DFT results

bare W(110) surface, inhibitor layer of (diethylamino)trimethylsilane (bound by SiMe3(NEt2) → SiC7H18N* + ½ H2), lateral cell area: 1.48 nm² by rev-vdW-DF2//r2SCAN+rVV10 (remark: r2SCAN+rVV10 missed its lab check on layers' densities and losses) → saturation coverage, until sites run out or further molecules gain over 0.9 eV less than the first 2.0 molecules per nm²
clean amorphous Al$_2$O$_3$, inhibitor layer of (dimethylamino)trimethylsilane (bound by SiMe3(NMe2) → SiC4H12N* + CH3*), lateral cell area: 1.11 nm² by HSE06-D3(BJ)//r2SCAN+rVV10 (remark: r2SCAN+rVV10 missed its lab check on layers' densities and losses; one more molecule would fit; one patch of a glass that a learned potential made) → saturation coverage, until sites run out or further molecules gain over 0.9 eV less than the first 0.9 molecules per nm²
bare Cu(111) surface, inhibitor layer of butanethiol (bound by BuSH → C4H9S* + ½ H2), lateral cell area: 1.48 nm² by r2SCAN+rVV10 (remark: this method missed its lab check on layers' densities and losses) → saturation coverage, until sites run out or further molecules gain over 1.1 eV less than the first 6.1 molecules per nm²
bare Ru(0001), inhibitor layer of ethanethiol (bound by EtSH → C2H5S* + ½ H2), 1.57 nm² cell by optB88-vdW//r2SCAN+rVV10 (remark: r2SCAN+rVV10 missed its lab check on layers' densities and losses) → saturation coverage, until sites run out or further molecules gain over 1.9 eV less than the first 6.3 molecules per nm²